Calculated properties

r2SCAN-D4/SMD//B3LYP-D4 run on Si-N cleavage reaction in the SiN_x wet etch by aqueous HF (model cluster Si(OH)3-NHSiH3), associative pathway, 2 additional explicit waters, etchant concentration 1 mol/L (remark: this method missed its lab check; ωB97M-V's Si-N barriers are far below those from measured etch rates) finished: Gibbs energy barrier at 25 °C (largest rise from the reactants or any minimum reached first) = 46.4 kJ/mol, log10 of the Eyring rate per bond in s⁻¹ (25 °C, 1 mol/L of etchant) = 4.7